First-principles data

We ran LAK on r2SCAN geometries on an H atom (neighbours Zn at 1.75 Å (which has 2 O), In at 1.90 Å (3 O); nearest O at 2.53 and 2.93 Å) at an O vacancy holding one H (charge 0; as H on metal; the missing O was bonded to 2 In, 1 Ga and 1 Zn; nearest metals Zn at 1.7 Å, Ga at 1.9 Å, In at 2.3 Å, In at 2.6 Å and In at 3.9 Å) in low-density amorphous InGaZnO$_4$ (5.24 g/cm³) (remark: not checked against measurements; a learned potential made the glass; this form is never the stable one in HSE06) and found that its isotropic ¹H HFCC is 114 MHz, its smallest-magnitude principal value of the ¹H hyperfine tensor is 107 MHz, its ¹H HFCC (intermediate-magnitude principal component) is 108 MHz and its principal ¹H hyperfine coupling constant of greatest magnitude is 128 MHz.